DFT results

- BaAu2PbTe4 in I222: r²SCAN heat of formation -0.59 eV/atom
- BaSr2CaSe4 in P2/m: PET-OMAD-S+D3(BJ) (machine-learned potential) GH 28.75 GPa, Young's modulus (Voigt–Reuss–Hill average) 72.14 GPa, polycrystalline Poisson's ratio ν (Hill average) 0.255, aggregate compressional wave velocity VP 4.266 km s⁻¹, vt (polycrystal) 2.448 km s⁻¹, Debye temperature (elastic) 263.7 K
- V2AlO in P63/mmc: WC (remark: doubtful: it includes the strain energy of another functional's geometry) heat of formation -1.07 eV/atom
- Au2AgZn4 in R-3m: LDA D(E) averaged from about 0.2 eV below to about 0.2 eV above EF 0.263 states/eV per atom